Computed values

We ran r²SCAN+rVV10 on InGa2AlSb4 (Pmn21, No. 31) and found that its effective hole mass mh* along the direction of largest mass is 1.64 m0, its splitting between the top two valence bands at the VBM is 0.16 eV, its minimum CB to CB+1 separation ΔE_min around the CBM is 0.08 eV, its smallest energy separation to the next band among states near the valence band maximum is 0.10 eV, its averaged effective mass of the heavier carrier type (electron or hole) is 0.31 m0 and its contrast in directionality between electrons and holes is 15.2.
We ran DFT (r2SCAN) on CdPO3 (P-31m, No. 162) and found that its effective hole mass mh* along the direction of largest mass is 13.41 m0, its splitting between the top two valence bands at the VBM is 0.92 eV, its minimum CB to CB+1 separation ΔE_min around the CBM is 4.76 eV, its smallest energy separation to the next band among states near the valence band maximum is 0.80 eV and its avg. in-plane mh* from r2SCAN is 13.41 m0.
We ran DFT (r2SCAN) on SrTa2N4 (Cmcm, No. 63) and found that its effective hole mass mh* along the direction of largest mass is 2.36 m0, its hole density-of-states effective mass is 1.53 m0, its splitting between the top two valence bands at the VBM is 0.49 eV, its smallest energy separation to the next band among states near the valence band maximum is 0.00 eV and its limited DOS effective mass of electrons is 0.56 m0.
When Mg3SbI3 (Pm-3m, No. 221) is calculated with r²SCAN+rVV10, the effective hole mass mh* along the direction of largest mass is 0.58 m0, the splitting between the top two valence bands at the VBM is 0.00 eV, the minimum CB to CB+1 separation ΔE_min around the CBM is 0.00 eV, the smallest energy separation to the next band among states near the valence band maximum is 0.00 eV, the maximum electron or hole effective mass over all directions is 0.58 m0 and the maximum DOS mass md* of the two carrier types is 1.24 m0.
We ran r²SCAN+rVV10 on AgHgGaSe3 (C2221, No. 20) and found that its effective hole mass mh* along the direction of largest mass is 1.99 m0, its splitting between the top two valence bands at the VBM is 0.22 eV, its minimum CB to CB+1 separation ΔE_min around the CBM is 0.97 eV and its smallest energy separation to the next band among states near the valence band maximum is 0.05 eV.
We ran DFT (r2SCAN) on Be2W2BN5 (R3m, No. 160) and found that its effective hole mass mh* along the direction of largest mass is 0.77 m0, its splitting between the top two valence bands at the VBM is 1.23 eV, its minimum CB to CB+1 separation ΔE_min around the CBM is 0.08 eV and its smallest energy separation to the next band among states near the valence band maximum is 0.77 eV.
When CsSb2Br7 (I4/mmm, No. 139) is calculated with r²SCAN+rVV10 (remark: or more), the effective hole mass mh* along the direction of largest mass is 50 m0.
When Au3TeI (P21/m, No. 11) is calculated with r²SCAN+rVV10, the effective hole mass mh* along the direction of largest mass is 1.28 m0, the splitting between the top two valence bands at the VBM is 0.06 eV, the minimum CB to CB+1 separation ΔE_min around the CBM is 0.78 eV, the smallest energy separation to the next band among states near the valence band maximum is 0.02 eV and the averaged effective mass of the heavier carrier type (electron or hole) is 0.24 m0.